According to rev-vdW-DF2, the reaction Ru(Me-amd)2(CO)2* + O* → Ru(CH3NC(CH3)NCH2)(Me-amd)(CO)2* + OH* on Ru(10-11) (Me-amd: N,N'-dimethylacetamidinate) (remark: this method puts whole depositions too far uphill) has a reaction energy (each species adsorbed separately) of -0.02 eV.
At the rev-vdW-DF2//r²SCAN+rVV10 level, the etch step *MoI3 + *I → MoI4(g) (the Mo is an adatom, and takes I from the terrace) on Mo(110) with 3.6×10¹⁴ I/cm² on its terrace (1.12 nm² supercell) (remark: not checked against measurements) shows a reaction energy (to the adsorbed products, before desorption) of -0.04 eV.